## α-PbO2-phase TiO2 with 1 V on the Ti sublattice and 1 N on the O sublattice per 16-f.u. supercell, most stable arrangement identified, cell fully relaxed at 0 GPa
HSE06 on r²SCAN+rVV10 geometries results
remark: the same calculation in r2SCAN+rVV10 missed its lab check; these methods wrongly put other TiO2 phases below rutile; the α-PbO2-type cell's phonons weren't tested
energy with the rutile phase taken as zero: -1.0 meV per formula unit

## anatase TiO2 supercell of 16 formula units with 1 Ti replaced by Y and 1 Li added interstitially, most stable arrangement identified, cell fully relaxed at 0 GPa
r²SCAN+rVV10 results
remark: this method missed its lab check; the rutile cell can't hold a distortion that may lower it; these methods wrongly put other TiO2 phases below rutile
energy with the rutile phase taken as zero: -15.0 meV per formula unit

## anatase TiO2:Nd,Ta (1 Nd and 1 Ta at Ti sites, 16-formula-unit cell), most stable arrangement identified, cell fully relaxed at 0 GPa
HSE06 on r²SCAN+rVV10 geometries results
remark: the same calculation in r2SCAN+rVV10 missed its lab check; the rutile cell is partly reconstructed; the rutile cell can't hold a distortion that may lower it; the frozen 4f shell biases this method; these methods wrongly put other TiO2 phases below rutile
energy with the rutile phase taken as zero: -90.2 meV per formula unit

## α-PbO2-type TiO2 with 2 In for Ti and 1 O vacancy in 16 formula units, lowest arrangement found, stress-free
HSE06 on r²SCAN+rVV10 geometries results
remark: the same calculation in r2SCAN+rVV10 missed its lab check; the rutile cell can't hold a distortion that may lower it; these methods wrongly put other TiO2 phases below rutile; the α-PbO2-type cell's phonons weren't tested
energy with the rutile phase taken as zero: 15.9 meV per formula unit